Calculated properties

Q: What does hybrid DFT (HSE06) give for ScZrNi4Al2 (space group P-6m2) (remark: doubtful: it includes the strain energy of another functional's geometry)?
A: The ΔE_f is -0.65 eV atom⁻¹.

Task: estimate the MS-PBEl result for IrCo2Al (space group P4/mmm) (remark: doubtful: it includes the strain energy of another functional's geometry).
Answer: ΔE_f -0.18 eV atom⁻¹

Q: What does DFT (LDA) give for NbCo2Ni2Ag (space group Imm2) (remark: doubtful)?
A: The ΔE_f is -0.12 eV atom⁻¹.

Q: What does hybrid DFT (HSE06) give for GaTaO4 (space group I41md)?
A: The ΔE_f is -2.50 eV atom⁻¹.

Q: What does TM give for Zr2SSe2Te (space group Cm) (remark: doubtful: it includes the strain energy of another functional's geometry)?
A: The ΔE_f is -1.34 eV atom⁻¹.

Q: What does r²SCAN+D3(BJ) give for Sc3AuO6 (space group P-1)?
A: The ΔE_f is -2.97 eV atom⁻¹.

Task: estimate the DFT (r2SCAN) result for Ta3Mo4 (space group R-3m).
Answer: ΔE_f -0.20 eV atom⁻¹

Task: estimate the r²SCAN+rVV10 result for NiPdZn10 (space group Imm2).
Answer: ΔE_f -0.18 eV atom⁻¹

Q: What does DFT (PBEsol) give for Y2Sc3 (space group I4/mmm)?
A: The ΔE_f is 0.06 eV atom⁻¹.

Q: What does DFT (r2SCAN) give for Zr4RhGe (space group I422)?
A: The ΔE_f is -0.67 eV atom⁻¹.

Task: estimate the vdW-DF-C09 result for Pd2Au2Ag3 (space group C2/m) (remark: doubtful: it includes the strain energy of another functional's geometry).
Answer: ΔE_f -0.07 eV atom⁻¹

Q: What does hybrid DFT (HSE06) give for AgGa2Al3 (space group C2/m) (remark: doubtful: it includes the strain energy of another functional's geometry)?
A: The ΔE_f is 0.03 eV atom⁻¹.